Simulation summary

LaAg2In (P63/mmc)
functional: r²SCAN
resistivity × MFP, worst axis: 18.2 ×10⁻¹⁶ Ω m²

CsMnSe₃Y (Cmcm)
functional: r2SCAN+rVV10
valence-band separation Ev1 − Ev2 within the VBM spin channel: 0.00 eV

C₅Ni₃Sr₄ (C2/m)
functional: r²SCAN
minimum C–C interatomic distance: 1.29 angstrom
shortest Ni–C distance: 1.81 angstrom
shortest Sr–C distance: 2.71 angstrom

Th2N2Te (I4/mmm)
functional: r2SCAN shifted to the HSE06 gap with spin–orbit coupling
refractive index in the long-wavelength limit: 2.87
high-frequency relative permittivity: 8.23
real part of the complex refractive index at 589 nm: 3.18
Δn(λ → ∞): 0.176
birefringence at 589 nm: 0.325
threshold energy for direct absorption of 1 per micrometer: 2.29 eV

C₂GaKO₆ (R-3)
functional: r²SCAN
computed electronic band gap: 4.62 eV

Ge₂La₃Zn₄ (C2/m)
functional: r²SCAN
average net Bader charge per La atom: 1.47 e
average net Bader charge per Zn atom: -0.46 e
average net Bader charge per Ge atom: -1.29 e

SrCa6Ni2 (Immm)
functional: r²SCAN
resistivity × MFP, worst axis: 35.8 ×10⁻¹⁶ Ω m²

Pd₉TaZn₂ (P4/mmm)
functional: r²SCAN
optical absorption per unit volume of a small spherical particle in water between 400 and 700 nm: 12 μm²/μm³
optical absorption per unit volume of a small spherical particle in water between 700 and 1350 nm: 4.1 μm²/μm³

MgRu₅Y₆ (Immm)
functional: r²SCAN
λ_dip (reflectance): 450 nm
dip reflectivity R_dip: 39 %

K2W3O9(TeO3) (P21/c)
functional: r²SCAN
me*: 2.60 m_e

BaLaScO4 (I4mm)
functional: r²SCAN
E_f: -3.51 eV per atom

Al₂InPt₉ (P4/mmm)
functional: r²SCAN
shortest Pt–Al distance: 2.71 angstrom
minimum Pt–Pt interatomic distance: 2.74 angstrom
shortest Pt–In distance: 2.78 angstrom

MoNb₂Pd (P4/mmm)
functional: r²SCAN
avg. Im ε_inter for λ from 800 to 2500 nm: 41

Cl₆Cs₂PbPd (Fm-3m)
functional: r2SCAN+rVV10
computed electronic band gap: 0.70 eV

K2HgS2 (Pbcm)
functional: r2SCAN+rVV10
elastic tensor component C11: 41.3 GPa
elastic tensor component C12: 20.0 GPa
elastic tensor component C13: 11.1 GPa
elastic tensor component C22: 49.3 GPa
elastic tensor component C23: 11.4 GPa
elastic tensor component C33: 22.0 GPa

LaHfRh2 (Cmcm)
functional: r²SCAN
interband imaginary permittivity ε″ at 0.5 eV: 59
interband imaginary permittivity ε″ at 0.75 eV: 44
interband imaginary permittivity ε″ at 1 eV: 35
interband imaginary permittivity ε″ at 1.25 eV: 26
interband imaginary permittivity ε″ at 1.5 eV: 23
interband imaginary permittivity ε″ at 2 eV: 17

In₃Mg₂Sc (P-1)
functional: r²SCAN
computed electronic band gap: 0.00 eV

ordered ScTa₀.₅Nb₀.₅C₂ (P2/m)
functional: r²SCAN
elastic tensor component C11: 490 GPa
elastic tensor component C12: 116 GPa
elastic tensor component C13: 119 GPa
elastic tensor component C22: 492 GPa
elastic tensor component C23: 120 GPa
elastic tensor component C33: 460 GPa

ordered Hf₀.₅Zr₀.₅Sb₀.₅P₀.₅ (P6₃mc)
functional: r²SCAN
computed band gap with SOC: 0.00 eV

Dy₂K₃O₆Y (C2/m)
functional: r²SCAN
me*: 0.68 m_e

Au₅Ca₄Ge₃ (Cm)
functional: r²SCAN
bare plasma frequency ωpl: 2.67 eV
rms Fermi velocity ⟨v_F²⟩^(1/2): 3.91 ×10⁵ m/s
ρ0λ product: 33.3 ×10⁻¹⁶ Ω m²
lowest Drude plasma frequency: 1.55 eV
largest principal plasma frequency: 3.83 eV
figure of merit ρλ along the optimal transport axis: 16.3 ×10⁻¹⁶ Ω m²

AsLaSY (R3m)
functional: r2SCAN+rVV10
reflectance at 450 nm: 27 %
reflectance at 550 nm: 23 %
reflectance at 633 nm: 14 %
reflectance at 650 nm: 12 %

CeCoK₂O₄ (I-4)
functional: r2SCAN+U shifted to the HSE06 gap
threshold energy for direct absorption of 1 per micrometer: 2.90 eV
computed blueshift of the absorption onset from the bandgap: 0.13 eV
threshold energy for direct absorption of 10 per micrometer: 3.00 eV
absorption coefficient at 589 nm from direct transitions: 0.00 per μm
theoretical maximum power conversion efficiency of a 0.5 μm thick solar cell from direct absorption: 5.7 %

PdRhZn₄ (C2/m)
functional: r²SCAN
EFG Vzz (Rh): -3.76 ×10²¹ V/m²
EFG asymmetry (Rh): 0.88
EFG Vzz (Pd): -7.34 ×10²¹ V/m²
EFG asymmetry (Pd): 0.40
magnitude of e²qQ/h at the Pd site: 117 MHz
position of the highest-frequency peak in the palladium NQR spectrum: 34.1 MHz

As₃Ca₂ClO₁₂Pb₃ (P6₃/m)
functional: r²SCAN
magnitude of e²qQ/h at the Cl site: 0.125 MHz
position of the highest-frequency peak in the chlorine NQR spectrum: 0.063 MHz

Ga₇La₂Pt (P4mm)
functional: r²SCAN
E_f: -0.77 eV per atom

Cr₃O₅ (C2/c)
functional: HSE06
computed electronic band gap: 0.14 eV

CoF₆LiSr (P2₁/c)
functional: r2SCAN+U
bulk modulus K: 57 GPa

Ni3Pb2S2 (R-3m)
functional: r²SCAN
partial DOS of Ni 3d states at EF per eV and Ni atom: 0.69
partial DOS of Pb 6s states at EF per eV and Pb atom: 0.090
partial DOS of Pb 6p states at EF per eV and Pb atom: 0.12
partial DOS of S 3p states at EF per eV and S atom: 0.25

V5W2Cr2 (P-1)
functional: r²SCAN
maximum sphere-projected spin moment: 1.80 μB

FO₃SeYb (P2₁/c)
functional: r²SCAN
magnetic polarization J: 0.15 T

BiPu₂Te₆Tl₃ (C2/m)
functional: r2SCAN+rVV10 shifted to the HSE06 gap
refractive index at 589 nm for light polarized at 52° to a: 4.26
refractive index along the b axis at 589 nm: 4.34
refractive index at 33° from [001] at a wavelength of 589 nm: 4.36